DFT results

The band of the O-H stretch of weakly hydrogen-bonded OH bonded to Si (one mode per cell) at the reacting site after the step O-H* + GaMe3 → O-GaMe2* + CH4 on hydroxylated (101) face of α-cristobalite SiO2 with 4.9 OH nm⁻² present as single silanols (slab model with a cell area of 1.6 nm²) was studied in r²SCAN+rVV10 (remark: the product may have lower forms), where its mean bond distance of the stretching bonds equals 0.971 Å, its longitudinal Cartesian force constant between the bonded atoms equals 45.7 eV/Å² and its H-bond contact distance between H and O equals 2.23 Å. Within HSE06 (partly with r²SCAN force constants) + T-matrix and Boltzmann transport, a F-on-As substitution in cubic boron monoarsenide (charge state +1, 1 unpaired electron, off-center F, free-carrier scattering neglected, defect concentration 1×10²⁰ cm⁻³) (remark: the same calculation in r2SCAN missed its lab check on dopants that give free carriers; leaves out scattering by the defect's spin or reorientation; from a small supercell, whose images affect the defect strongly) is found to have a phonon thermal conductivity kph at 300 K for a Casimir length of 20 nm of 15.5 W m-1 K-1, a phonon thermal conductivity kph at 300 K for a Casimir length of 100 nm of 31.3 W m-1 K-1 and a phonon thermal conductivity kph at 300 K for a Casimir length of 1000 nm of 48.6 W m-1 K-1. CH3CH(CH3)OH adsorbed on Mo(110) was studied in optB88-vdW//rev-vdW-DF2 (remark: the same calculation in rev-vdW-DF2 missed its lab check on binding energies), where its Gibbs free energy change on adsorption (harmonic) at 200 °C and 10 Pa equals 0.18 eV, its Gibbs free energy change on adsorption (harmonic) at 300 °C and 10 Pa equals 0.43 eV and its Gibbs free energy change on adsorption (harmonic) at 400 °C and 10 Pa equals 0.68 eV. An O atom (bonded to 1 In, 2 Ga and 1 Zn; to 1 In, 1 Ga and 1 Zn without the defect; 2.62 Å from the defect) at interstitial H (charge -1; as a hydroxyl; nearest metals Ga at 2.4 Å, Zn at 2.4 Å, Ga at 2.6 Å, In at 2.8 Å and Zn at 2.9 Å) in amorphous In-Ga-Zn-O (In:Ga:Zn = 2:2:1) was studied in HSE06 on r²SCAN geometries (remark: such values missed their lab check; a learned potential made the glass; it may ionize in a larger cell; metals trap two of the electrons, and in HSE06 such forms are almost never as stable as charge +1), where its ¹⁷O quadrupolar coupling constant C_Q equals -3.24 MHz. Within r²SCAN+rVV10, free-standing 2H-MoS2 monolayer with Pb at the S site (remark: such values missed their lab check) is found to have an acceptor ionization energy (0/-) of 1.46 eV, a (0/-) acceptor level below the conduction band of 0.31 eV, a (0/-1) charge transition level relative to the vacuum level of -4.70 eV, a (-/2-) double acceptor level above the valence band of 2.39 eV, a (-/2-) double acceptor level below the conduction band of -0.62 eV and a (-1/-2) charge transition level relative to the vacuum level of -3.77 eV. Within HSE06 on r²SCAN geometries, a Zn atom (bonded to 4 O; 2.32 Å from the defect) at interstitial H (charge +1; as a hydroxyl; nearest metals Zn at 2.3 Å, Ga at 2.4 Å, In at 2.5 Å, In at 2.8 Å and Zn at 3.0 Å) in InGaZnO4 quenched into the amorphous state at 3 K ps⁻¹ (remark: such values missed their lab check; a learned potential made the glass; includes a lasting rearrangement of the glass; the sign means little, as η is near 1) is found to have a nuclear quadrupole coupling constant C_Q of ⁶⁷Zn of 24.4 MHz. HfCl4 adsorbed on a full inhibitor layer of ethanol (bound by EtOH + OH* → C2H5O* + H2O; 5.9 per nm²) on a-HfO2 with a surface OH coverage of 6.7 per nm² (1.19 nm² periodic slab model) was studied in r²SCAN+rVV10 (remark: one patch of a glass that a learned potential made), where its shortest Hf–H distance between the molecule and an inhibitor (Hf in the molecule, H in the inhibitor) equals 2.85 Å, its Hf height of the precursor above the pristine layer's top heavy atom equals -0.2 Å and its net Bader charge on the adsorbed molecule equals 0.01 e. Within ωB97M-V without VV10//ωB97X-D3(BJ), gaseous InMe2(NC4H8) (name: dimethyl(pyrrolidino)indium) is found to have a total dipole moment of 0.74 D. Within G0W0 from r²SCAN + r²SCAN relaxation energies, As on O's site in wurtzite BeO (P63mc) (remark: the host's gap may be too narrow; not converged with the cell's size; not checked against measurements) is found to have an acceptor ionization energy (0/-) of 5.61 eV. Within r²SCAN+rVV10, the reaction H* + H* → H2(g) (recombinative desorption) at neighbouring atoms of two dimers in one row (Si-H and Si-H) on otherwise clean Ge(001)-2×1, with its top layer of Si (2.56 nm² cell) (remark: not checked against measurements; a bare dimer is flat rather than buckled in some state; a state with two lone dangling bonds may have a lower, spin-polarized form) is found to have an energy change of reaction, final state = separated products of 1.98 eV and a reaction energy with products still adsorbed of 2.07 eV. SiH4 adsorbed on monolayer MoSe2 (freestanding) (adsorbed without dissociation, 0.66/nm²) was studied in r²SCAN+rVV10, where its adsorption-induced deformation energy of the surface equals 0.00 eV, its adsorbate preparation energy equals 0.00 eV, its adsorbate-surface interaction energy relative to the deformed fragments equals -0.18 eV, its nonlocal correlation contribution to the adsorption energy (dispersion) equals -0.13 eV, its change in zero-point vibrational energy on adsorption equals 0.02 eV and its maximum harmonic frequency of the adsorbate equals 2231 cm-1. Within RPBE//rev-vdW-DF2, Rh2Si(1 0 1) (Pnma, no. 62) (outer planes as cut: Rh/Si/Si/Rh at depths of 0.0/0.2/1.3/1.5 Å, axes: 5.5 × 3.9 × 7.4 Å) (remark: not checked against measurements) is found to have a surface formation energy (at mid-range chemical potentials) of 2.0 J/m2. The etch step H2O2(g) → H2O (near the surface, with no covalent bond to it) + O (on the site's own Si and its neighbour Si), with the surface's Si-Si (the named bond) parted (the first reaction of H2O2 near the Si-Si dimer bond of (*Ge)(*Si)(*SiH)SiH; Ge in place of one of the site's Si neighbours) on Si(100)-(2×1), with one H on each dimer atom (1.18 nm² cell) was studied in transition-state theory on HSE06-D3(BJ)//r²SCAN+rVV10 with a ωB97M-V cluster correction (remark: r2SCAN+rVV10 missed its lab check on barriers; another bond may react more easily), where its log10 of the rate per empty site in s⁻¹ for gas-phase reactant at 1 Torr crossing the barrier at 25 °C equals -17.0, its log10 of the rate per empty site in s⁻¹ for gas-phase reactant at 1 Torr crossing the barrier at 250 °C equals -8.6, its log10 of the rate per empty site in s⁻¹ for gas-phase reactant at 1 Torr crossing the barrier at 600 °C equals -3.9, its log10 of the rate coefficient in s⁻¹ for crossing the activation barrier from the adsorbed state, 25 °C equals -10.2 and its log10 of the rate coefficient in s⁻¹ for crossing the activation barrier from the adsorbed state, 250 °C equals -0.7. wurtzite GaN co-doped with Sr (12.5% of cation sites) and Sn (12.5% of cation sites) (unstressed, disorder represented by a single Ga36Sr6Sn6N48 quasirandom cell) was studied in DFT-LDA (remark: not checked against measurements; the gap is narrow, which makes responses unsure), where its thickness-extensional coupling factor squared, k_t² equals 2.1 %. Within rev-vdW-DF2, the reaction CH3CHC* → CH2CHC* + H* on Ru/Si-terminated CsCl-type RuSi(110) (remark: this method missed its lab check) is found to have an activation barrier relative to the adsorbed reactant of 1.42 eV. thermal ALD of Ru on Ru(0001) using RuF5 and H2 (doses: 10 Pa for 2 s then 100 Pa for 10 s, with 5 s purges) was studied in a mean-field microkinetic model on r²SCAN+rVV10//rev-vdW-DF2 (worse than guessing on published processes) (remark: this model missed its lab check; no growth of Ru; that may be false, as this functional puts deposition too far uphill; a gap in growth may be false, as a full layer can jam in the model), where its net Ru deposition per ALD cycle at 300 °C equals 0.039 atoms/nm².